Computed values

1. Nb, slab model of the (110) surface, about 9 Å thick: PBE density of states within about 0.2 eV of the Fermi level 1.346 states/eV per atom
2. ordered Al0.5Ga0.5As (Cm), (010) face, 6.0 Å film: MACE-MPA-0 (machine-learned potential) surface energy 0.6 J/m2
3. TaNb2 (Fmmm), (001) face, 7.0 Å film: LDA (VWN) (remark: doubtful: it includes the strain energy of another functional's geometry) surface energy 2.4 J/m2
4. FeRh, slab model of the (110) surface, about 11 Å thick, with In for the outermost Fe: PBEsol net magnetic moment 1.3 μB/atom
5. Ge9Si11P (Cm), middle pair: SevenNet-0 (machine-learned potential) interaction energy of the pair (negative for attraction) 0.028 eV
6. LaAgZnAs2 (P3m1), (11-20) face, 6.4 Å film: HSE06@PBE computed band gap 1.0 eV
7. Sc2GaN3 (I4/mmm), (110) face, 4.4 Å film: PBEsol mean distance to the nearest neighbour 2.107 Å, distance between the film's outermost nuclei 2.198 Å, shortest distance between two atoms 2.032 Å
8. Fe3Ni2 (R-3m), (0001) face, 12.3 Å film: PBE mean distance to the nearest neighbour 2.388 Å, distance between the film's outermost nuclei 11.19 Å, shortest distance between two atoms 2.329 Å
9. Bi3SbTe6 (P1), neutral point defect v_Te (site 2 of 6), 30-atom cell: r2SCAN+D3(BJ) mean outward shift of the defect site's first shell of neighbours -0.116 Å, largest shift of a host atom 0.529 Å
10. orthorhombic BaCl2 (Pnma), point defect Te_Cl (12-fold site), 12.5% Te: PBEsol lattice constant a 7.908 Å, lattice constant b 4.722 Å, lattice constant c 9.899 Å, mean distance from the doped site to its 12 nearest neighbours 3.670 Å, change in volume per atom 8.216 %
11. KTaO3 (Pm-3m), point defect Ti_Ta, 1 in 8: MACE-MPA-0 (machine-learned potential) substitution energy 1.5 eV
12. Ba2Mn3As2O2 (I-4m2), point defect Te_As, 1 in 8: HSE06 net spin moment of the cell 19.37 μB, largest spin moment on one atom 3.958 μB
13. GeSb2Te4 (R-3m), neutral point defect Te_Sb, 28-atom cell: LDA density of states within about 0.4 eV of the Fermi level 0.446 states/eV per atom
14. SnSi5C6 (P3m1), N substituting for C (site 1 of 6), 1 in 18: PBE lattice constant a 3.170 Å, lattice constant c 15.66 Å, mean distance from the doped site to its 4 nearest neighbours 1.951 Å, change in volume per atom -0.567 %
15. CdHg4ZnSe6 (Cm), (010) face, 12.8 Å film: PBEsol surface energy 0.2 J/m2
16. ordered Si1.25Ge1.75N4 (P1): PBEsol (remark: doubtful: it includes the strain energy of another functional's geometry) formation energy -0.7 eV/atom
17. ScAgS2 (R3m), (11-20) face, 7.4 Å film: PBEsol mean distance to the nearest neighbour 2.430 Å, distance between the film's outermost nuclei 5.944 Å, shortest distance between two atoms 2.406 Å
18. SnOS (P213), (001) face, 11.5 Å film: revTPSS ionization energy 6.3 eV
19. ordered GaSb0.5As0.5 (Pmm2), neutral point defect v_Ga (next to 1 As and 3 Sb), 24-atom cell: PBE mean outward shift of the defect site's first shell of neighbours -0.317 Å, largest shift of a host atom 0.365 Å
20. bixbyite In2O3 (Ia-3), neutral In vacancy (site 2 of 2), 40-atom cell: LDA computed widest gap near the Fermi level 0.830 eV, computed gap between filled and empty levels 0.000 eV; vs lab value: undoped In2O3 (Ia-3): band gap 2.6 eV
21. NbWSe4 (P-6m2), point defect Bi_W, 1 in 4: GFN1-xTB (tight binding) (remark: doubtful: it relaxed to a cell whose proportions differ from the given one's by over 8%) density of states within about 0.4 eV of the Fermi level 0.694 states/eV per atom
22. GeSi3C3Sn (P3m1), neutral point defect v_Si (site 3 of 3), 32-atom cell: PBEsol mean outward shift of the defect site's first shell of neighbours 0.240 Å, largest shift of a host atom 0.254 Å
23. Ti3Ta3Ru4Cu2 (P-3m1), point defect Sc_Ti (14-fold site), 16.7% Sc: PBEsol density of states within about 0.4 eV of the Fermi level 0.577 states/eV per atom
24. NbV (Cmmm), (100) face, 4.8 Å film: PBE surface energy 2.2 J/m2
25. Al2CS (R3m), (11-20) surface, 6.9 Å film: PBE electron affinity 3.7 eV
26. zinc-blende Si0.5Ge0.5: PET-OMAD-S (machine-learned potential) volume 21 Å³/atom
27. Hf2Zr2MoC5 (R-3m): PBEsol density of states within about 0.4 eV of the Fermi level 0.245 states/eV per atom
28. WSiC2 (P63mc), B substituting for C (4-fold site), 1 in 16: PBE lattice constant a 3.117 Å, lattice constant c 11.29 Å, mean distance from the doped site to its 4 nearest neighbours 2.103 Å, change in volume per atom 0.727 %
29. SrCdZnAs2 (P3m1): PBEsol lattice constant a 4.320 Å, lattice constant c 7.270 Å, density 5.869 g/cm³, mean distance to the nearest neighbour 2.722 Å, shortest distance between two atoms 2.616 Å
30. anhydrite (CaSO4), (001) face, 7.0 Å film: r2SCAN+D3(BJ) computed band gap 6.3 eV
31. ordered Mg0.75Zn0.25Te0.25Se0.75 (Imma): PET-OMAD-S (machine-learned potential) volume 21 Å³/atom
32. CdMnTe2 (P-3m1), (10-10) face, 3.7 Å film: PBEsol (remark: not the ground state) work function 4.6 eV